DFT results

Q: What does r²SCAN+rVV10 give for a slab model of the tetragonal HfO₂ (101) surface (P42/nmc, free-standing, 6 cation layers) (indexed on a 3.6 × 3.6 × 5.2 Å cell, bare, doped with 2 Dy for Hf and 1 O vacancy per 45 Å² cell, dopants in the second cation layer) (remark: not checked against measurements; the doped film is only metastable)?
A: The ECN_av(Dy) is 7.6, the average Dy bond length is 2.317 Å, the average q_Bader(Dy) is 2.13 e, the Dy–Dy nearest-neighbour separation is 3.59 Å, the closest Dy-to-O-vacancy distance is 4.02 Å and the average bond vector change in regions remote from the dopants is 0.03 Å.